DFT results

According to r2SCAN, lanthanum on the strontium site (next to 5 Ga and 2 Ge) in Ga3Sr4Ge (space group Pmm2, No. 25) (1-in-16 replacement) has a lattice parameter a of 4.353 Å, a lattice parameter b of 4.736 Å, a unit-cell edge length c of 11.79 Å, a mean distance between the dopant and its 7 nearest neighbours of 3.301 Å and a relative change in volume per atom of -0.664 %.

At the PBEsol level, a film with its surfaces parallel to the (10-10) planes of In2La3Ge (slab thickness of about 9 Å, surface indexed in the ordered cell) shows a lattice parameter a of 5.377 Å, a lattice parameter b of 6.670 Å, an average distance from each atom to its closest neighbor of 3.108 Å and an out-of-plane distance between the outermost atoms of 7.614 Å.

At the PBEsol level, Fe3AlSi2 (space group P4/mmm) shows a lattice parameter a of 2.758 Å and a unit-cell edge length c of 8.323 Å.

At the r2SCAN level, Y4SiAsS2 (space group P2/m, No. 10) shows a lattice parameter a of 6.973 Å, a lattice parameter b of 4.038 Å and a unit-cell edge length c of 7.006 Å.

At the r²SCAN+D3(BJ) level, TiHf3Se8 (space group R-3m, No. 166) shows a lattice parameter a of 7.404 Å and a unit-cell edge length c of 18.94 Å.

At the r2SCAN level, zinc on the silicon site (site 1 of 8) in 24R-SiC (12.5% Zn doping) shows a lattice parameter a of 3.072 Å, a unit-cell edge length c of 62.17 Å, a mean distance between the dopant and its 4 nearest neighbours of 2.067 Å and a relative change in volume per atom of 2.438 %.

At the r2SCAN level, platinum on the rhodium site in C15 Rh2Lu (space group Fd-3m, No. 227) (1-in-16 replacement) shows a lattice parameter a of 7.424 Å, a mean distance between the dopant and its 6 nearest neighbours of 2.648 Å and a relative change in volume per atom of 0.391 %.

According to HSE06+D3, PtS2 (space group R-3m, No. 166) has a lattice parameter a of 3.523 Å, a unit-cell edge length c of 32.27 Å, a calculated density of 7.447 g/cc, an average distance from each atom to its closest neighbor of 2.369 Å and an avg. interlayer spacing of 5.378 Å. In experiments on PtS2 (P-3m1), the density is 7.66 g/cm³ (298 K).

According to PBEsol, beta-CaB2H8 (space group P4_2/m, No. 84) has a lattice parameter a of 6.537 Å and a unit-cell edge length c of 4.302 Å. In the lab, it shows a = 6.947, c = 4.366 Å (β).

At the HSE06 level, In5P4Sb (space group Imm2, No. 44) shows a lattice parameter a of 4.257 Å, a lattice parameter b of 21.32 Å, a unit-cell edge length c of 6.016 Å, a calculated density of 4.986 g/cc, an average distance from each atom to its closest neighbor of 2.579 Å and a shortest nearest-neighbor distance of 2.551 Å.

According to r2SCAN, Zr2HfN (space group Cmc2_1, No. 36) has a lattice parameter a of 3.237 Å, a lattice parameter b of 17.01 Å, a unit-cell edge length c of 5.202 Å, a calculated density of 8.693 g/cc, an average distance from each atom to its closest neighbor of 2.244 Å and a shortest nearest-neighbor distance of 2.200 Å.

At the r2SCAN level, Nb5C4N (space group R-3m, No. 166) shows a lattice parameter a of 3.159 Å and a unit-cell edge length c of 38.77 Å.

At the r2SCAN level, chalcopyrite GaCuS2 shows a lattice parameter a of 5.321 Å and a unit-cell edge length c of 10.51 Å. Measurements on it find a = 5.36, c = 10.49 Å (chalcopyrite, 298 K).

At the r2SCAN level, Ca2Pt3CuAl4 (space group C222) shows a lattice parameter a of 6.070 Å, a lattice parameter b of 6.078 Å and a unit-cell edge length c of 10.05 Å.

According to HSE06, TlNa4I5 (space group Immm, No. 71) has a lattice parameter a of 4.640 Å, a lattice parameter b of 6.717 Å and a unit-cell edge length c of 23.50 Å.

According to r2SCAN, tungsten on the niobium site (next to 3 C and 3 N) in Nb2TaCN2 (space group P-6m2, No. 187) (1-in-16 replacement) has a lattice parameter a of 2.999 Å, a unit-cell edge length c of 16.58 Å, a mean distance between the dopant and its 6 nearest neighbours of 2.184 Å and a relative change in volume per atom of -0.369 %.

At the r2SCAN level, germanium on the indium site (site 2 of 6) in In6NP3As2 (space group Pm, No. 6) (1-in-12 replacement) shows a lattice parameter a of 7.118 Å, a lattice parameter b of 4.106 Å, a unit-cell edge length c of 10.01 Å, a mean distance between the dopant and its 4 nearest neighbours of 2.436 Å and a relative change in volume per atom of -0.958 %.

According to r²SCAN+rVV10, yttrium on the bismuth site (site 2 of 2) in GeBi4Te7 (space group P-3m1, No. 164) (1-in-16 replacement) has a lattice parameter a of 4.355 Å, a unit-cell edge length c of 24.50 Å, a mean distance between the dopant and its 6 nearest neighbours of 3.090 Å and a relative change in volume per atom of 0.154 %.

According to HSE06, palladium on the silicon site in β-Si3N4 (space group P6_3/m, No. 176) (1-in-18 replacement) has a lattice parameter a of 7.571 Å, a unit-cell edge length c of 2.931 Å, a mean distance between the dopant and its 4 nearest neighbours of 1.972 Å and a relative change in volume per atom of 1.511 %.

At the PBEsol level, GaPt9V2 (space group P4/mmm, No. 123) shows a lattice parameter a of 3.869 Å and a unit-cell edge length c of 11.66 Å.

At the r2SCAN level, hafnium on the scandium site (site 3 of 3) in In2Sc3Y2N7 (space group R3m, No. 160) (1-in-9 replacement) shows a lattice parameter a of 3.309 Å, a unit-cell edge length c of 56.03 Å, a mean distance between the dopant and its 6 nearest neighbours of 2.243 Å and a relative change in volume per atom of 0.008 %.

According to r2SCAN, cobalt on the nickel site (9-fold site) in a sheet of Ni2TaTe3 (1-in-12 replacement) has a lattice parameter a of 3.708 Å, a lattice parameter b of 10.68 Å, an out-of-plane distance between the outermost atoms of 3.929 Å, a mean distance between the dopant and its 9 nearest neighbours of 2.562 Å and a relative change in area per atom of -0.129 %.

According to r2SCAN, TaRh2 (space group P63/mmc) has a lattice parameter a of 4.390 Å and a unit-cell edge length c of 5.429 Å.

According to r2SCAN, Cs3RbAg2Bi2 (space group Pm) has a lattice parameter a of 6.994 Å, a lattice parameter b of 6.919 Å and a unit-cell edge length c of 7.512 Å.